First-principles data

wurtzite-structure AlN containing 4.17 at.% calcium and 4.17 at.% silicon relative to total cations, zero pressure, single Al<sub>44</sub>Ca<sub>2</sub>Si<sub>2</sub>N<sub>48</sub> SQS realization, uniform (no nucleation or domain walls) switching through the layered hexagonal structure | DFT (PBEsol) (remark: the same calculation in r2SCAN+rVV10 missed its lab check; real films switch at far lower fields) | intrinsic switching field from the maximum slope of the energy path, forward: 28.7 MV/cm | intrinsic E<sub>c</sub> from the steepest slope of the path (backward): 29.0 MV/cm
gas-phase dissociative electron attachment e⁻ + BCpCl2 → BCl2⁻ + Cp | PBE0-D3(BJ)//ωB97X-D3(BJ) (remark: not checked against measurements) | 0 K thermochemical limit for the reaction: 2.35 eV
layer of adsorbed SiF on the Si-terminated PtSi(011) slab (axes labelled so that b < a < c), slab area 1.58 × 10⁻¹⁴ cm² per cell | optB88-vdW//rev-vdW-DF2 (remark: not checked against measurements; lies above a mixture of thinner and denser layers in rev-vdW-DF2) | adlayer formation energy per adsorbate at 5.1 nm⁻², from HF(g), SiH<sub>4</sub>(g) and H<sub>2</sub>(g): -1.50 eV
a free-standing (100) film of 4 cation layers cut from polar orthorhombic (Pca21) ZrO2, polar axis c, bare | r²SCAN+rVV10 (remark: not checked against measurements; it may have no barrier to the lower form; only metastable) | effective coordination number (ECN) in cation layer 1, counting from the face with higher E<sub>vac</sub>: 4.9 | effective coordination number (ECN) in cation layer 2, counting from the face with higher E<sub>vac</sub>: 6.7 | effective coordination number (ECN) in cation layer 3, counting from the face with higher E<sub>vac</sub>: 6.2 | effective coordination number (ECN) in cation layer 4, counting from the face with higher E<sub>vac</sub>: 4.8